Formula & Space group & Case & Functional & Remark & Median energy of optical transitions [eV] \\
\hline
BaCdBiH & P4/nmm & - & M08-SO & - & 5.264 \\
Mg$_2$C & Fm-3m & - & HSE06+BSE & - & 4.245 \\
Rb$_2$CuAuC$_4$ & P4/mmm & 2:2 superlattice & PBEsol & - & 4.431 \\
SiGe & P2$_1$ & 2:2 superlattice & LDA & - & 2.364 \\
Tl$_2$Ag$_2$SeS & P4mm & 1:1 superlattice & WC & - & 2.472 \\
KCuC$_2$ & P4$_2$/mmc & - & MS-PBEl & - & 4.407 \\
ScInN2 & Cmmm & 1 + 1 superlattice & GAM & - & 5.307 \\
K$_2$TaNbO$_6$ & R3m & 1:1 superlattice & RS-DDH & - & 8.610 \\
ZnCdC$_2$N$_4$ & R-3m & 1:1 superlattice & r2SCAN+D3(BJ) & - & 7.432 \\
lithium niobate-type ZnGeO$_3$ & - & - & r2SCAN & - & 10.30 \\
cubic perovskite SrSiO$_3$ & - & - & r2SCAN & - & 12.63 \\
ZrHfO4 & I41/a & - & PBEsol & doubtful: a label or description may not fit the structure that was computed & 8.385 \\